First-principles data

- ReCoP (#62): GGA-PBEsol lattice constant a 5.579 Å, lattice constant b 3.753 Å, lattice constant c 6.642 Å, density 13.19 g/cm³, mean distance to the nearest neighbour 2.207 Å, shortest distance between two atoms 2.147 Å
- NbMo (#65): GGA-PBE lattice constant a 3.229 Å, lattice constant b 4.603 Å, lattice constant c 4.527 Å, density 9.321 g/cm³, mean distance to the nearest neighbour 2.780 Å, shortest distance between two atoms 2.780 Å
- rock salt silver monochloride, Zn on the Ag site (ZnAg), 1-in-16 replacement: DFT-LDA lattice constant a 5.358 Å, mean distance from the doped site to its 6 nearest neighbours 2.480 Å, change in volume per atom 0.247 %
- B6C3SeS2, sheet: GGA-PBEsol lattice constant a 4.979 Å, height between the outermost atoms 2.870 Å